DFT results

gas-phase ligand-exchange reaction ScBr3 + SiH2Cl2 → ScBr2Cl + SiH2BrCl by ωB97M-V//ωB97X-D3(BJ) → Eckart tunnelling correction κ for the highest-energy TS at 100 °C 1, Eckart tunnelling correction κ for the highest-energy TS at 200 °C 1, Eckart tunnelling correction κ for the highest-energy TS at 300 °C 1, Eckart tunnelling correction κ for the highest-energy TS at 400 °C 1
gas-phase ligand-exchange reaction Rh(CH2CHCH2)3 + SiH2Cl2 → Rh(CH2CHCH2)2Cl + SiH2ClCH2CHCH2 by ωB97M-V//ωB97X-D3(BJ) → Eckart tunnelling correction κ for the highest-energy TS at 100 °C 1, Eckart tunnelling correction κ for the highest-energy TS at 200 °C 1, Eckart tunnelling correction κ for the highest-energy TS at 300 °C 1, Eckart tunnelling correction κ for the highest-energy TS at 400 °C 1
gas-phase ligand-exchange reaction SiCl(CH3)3 + AlCl3 → SiCl2(CH3)2 + Al(CH3)Cl2 by ωB97M-V//ωB97X-D3(BJ) → Eckart tunnelling correction κ for the highest-energy TS at 100 °C 1, Eckart tunnelling correction κ for the highest-energy TS at 200 °C 1, Eckart tunnelling correction κ for the highest-energy TS at 300 °C 1, Eckart tunnelling correction κ for the highest-energy TS at 400 °C 1
gas-phase abstraction Ru(PhEt)(chd) + OH → Ru(cyclo[C(CHCH3)CHCHCHCHCH])(chd) + H2O, PhEt: ethylbenzene, chd: 1,3-cyclohexadiene by ωB97M-V//ωB97X-D3(BJ) → Eckart tunnelling correction κ for the highest-energy TS at 100 °C 1, Eckart tunnelling correction κ for the highest-energy TS at 200 °C 1, Eckart tunnelling correction κ for the highest-energy TS at 300 °C 1, Eckart tunnelling correction κ for the highest-energy TS at 400 °C 1
gas-phase abstraction Hf(N(CH3)2)4 + H → Hf(CH3NCH2)(N(CH3)2)3 + H2 by ωB97M-V//ωB97X-D3(BJ) → Eckart tunnelling correction κ for the highest-energy TS at 100 °C 2, Eckart tunnelling correction κ for the highest-energy TS at 200 °C 1.6, Eckart tunnelling correction κ for the highest-energy TS at 300 °C 1.4, Eckart tunnelling correction κ for the highest-energy TS at 400 °C 1.3
gas-phase reaction MoOF4 + Si(OH)(OSiH3)3 → MoO(OH)F3 + SiF(OSiH3)3, second reactant: a molecular model of a lone silanol; surface modeled: silica by ωB97M-V//ωB97X-D3(BJ) → Eckart tunnelling correction κ for the highest-energy TS at 100 °C 1, Eckart tunnelling correction κ for the highest-energy TS at 200 °C 1, Eckart tunnelling correction κ for the highest-energy TS at 300 °C 1, Eckart tunnelling correction κ for the highest-energy TS at 400 °C 1
gas-phase ligand-exchange reaction WF6 + SiCl4 → WClF5 + SiCl3F by ωB97M-V//ωB97X-D3(BJ) → Eckart tunnelling correction κ for the highest-energy TS at 100 °C 1, Eckart tunnelling correction κ for the highest-energy TS at 200 °C 1, Eckart tunnelling correction κ for the highest-energy TS at 300 °C 1, Eckart tunnelling correction κ for the highest-energy TS at 400 °C 1
the gas-phase ligand exchange Cu(acac)2 + SiH3N(CH3)2 → Cu(N(CH3)2)(acac) + SiH3OC(CH3)(CHC(CH3)(O)), acac: acetylacetonate by ωB97M-V//ωB97X-D3(BJ) → Eckart tunnelling correction κ for the highest-energy TS at 100 °C 1, Eckart tunnelling correction κ for the highest-energy TS at 200 °C 1, Eckart tunnelling correction κ for the highest-energy TS at 300 °C 1, Eckart tunnelling correction κ for the highest-energy TS at 400 °C 1